Simulation summary

r²SCAN on r²SCAN+rVV10 geometries run on pristine iridium (111) substrate, surface Ir atom (bonded to 9 Ir, and to Ga of the adsorbate; level with the adsorbate-free surface's top heavy atom; one of 3 alike) beside reacted GaMe3 (split into CH3Ga (on Ir) and 2 × CH3 (on Ir)), coverage 0.98 per nm² (remark: other products may be lower) finished: Bader charge on Ir in the ground state = -0.22 e, final-state partial charge on Ir from Bader analysis, including the charge of the core hole = -0.35 e